Calculated properties

- first transition state in the aqueous cleavage of the Si-O bond of Si(CH2SiH3)(OH)2-OSiH3 (a cluster model of a low-k film or a silane's monolayer) by HF2⁻, 3 further explicit waters, etchant at 1 mol/L, associative path; at this point: Si-F forms and H transfer: B3LYP-D4/C-PCM interatomic distance r(Si-O) for the bond to the departing group 1.644 angstrom, abs(ν_imag) 136 cm-1, forming Si–F bond distance 2.350 angstrom, angle between the incoming and leaving groups at the reaction center 80 °
- the gas-phase ion-pair formation e⁻ + WClBr4 → WClBr3⁺ + Br⁻ + e⁻: r2SCAN-D4//ωB97X-D3(BJ) (remark: not checked against measurements) thermodynamic threshold (T = 0 K) 6.62 eV
- amorphous Ta2O5, reaction Ta-O + HF → Ta-F + H-O of one molecule with one Ta-O bond, at one 1.84 Å bond picked as typical, with the attacked Ta bonded to 6 O, and the leaving O to 2 Ta at an angle of 145° to the bond: r2SCAN+rVV10 (remark: not checked against measurements; a learned potential made the glass; the search is unsure in glasses with a metal) energy of the pre-reaction complex relative to the gas-phase molecule and the bare glass -0.17 eV
- Be2Cu (Fd-3m), Fuchs–Sondheimer p = 0, no grain-boundary scattering, averaged over orientations: r2SCAN + a Boltzmann size-effect model (remark: not checked against measurements; its bulk resistivity comes from a calculation that missed its lab check) line resistivity at 295 K (5 nm CD, aspect ratio 1) 30.1 μΩ·cm, line resistivity at 295 K (10 nm CD, aspect ratio 1) 17.6 μΩ·cm, line resistivity at 295 K (20 nm CD, aspect ratio 1) 11.1 μΩ·cm, line resistivity at 295 K (50 nm CD, aspect ratio 1) 7.17 μΩ·cm
- ZrB2 (P6/mmm), H trapped at a vacancy of B, H next to 1 B, including the vacancy's formation, H taken from H2 gas, removed B referred to the pure element: PBEsol on rescaled r2SCAN geometries (remark: not checked against measurements) solution energy without ZPE correction 2.73 eV, ZPE-corrected solution energy (ZPE from r2SCAN) 2.79 eV
- the reaction CH3C(CH2)C(CH2)CH2* → CH3C(CH)C(CH2)CH2* + H* on Al-terminated RuAl(100): harmonic transition-state theory on r2SCAN+rVV10//rev-vdW-DF2 (remark: the same calculation in rev-vdW-DF2 missed its lab check on barriers) lg(k_fwd/s⁻¹) at 200 °C 1.9, lg(k_fwd/s⁻¹) at 300 °C 3.9, lg(k_fwd/s⁻¹) at 400 °C 5.4, 300 °C reverse rate constant per site at unit coverages, log10(k/s⁻¹) 7.6
- Rh (Fm-3m), pure shear stress on the (111) plane in the [1-10] direction: r2SCAN (remark: not checked against measurements) engineering shear strain γ_m corresponding to the stress maximum 14 %
- single gas-phase pair of neutral Ne and K atoms, positive sign corresponds to δ+ on K, lowest electronic state obtained: scalar-relativistic r2SCAN dipole at 0.4 Å internuclear separation 0.31 D, dipole at 0.45 Å internuclear separation 0.24 D, dipole at 0.5 Å internuclear separation 1.01 D, dipole at 0.6 Å internuclear separation 1.33 D, dipole at 0.7 Å internuclear separation 1.75 D, dipole at 0.8 Å internuclear separation 1.97 D